First-principles data

Crystal	Symmetry	Case	Theory	net spin moment [μB per atom]
MgEr	Pm-3m	-	DFT (r2SCAN)	1.47
CrFeGa2	P4/mmm	-	WC	0.00
Re2O4Cl5	P1	-	DFT (r2SCAN)	0.09
GeReSe4	P3m1	pressure: 0.5 GPa	r2SCAN+rVV10	0.14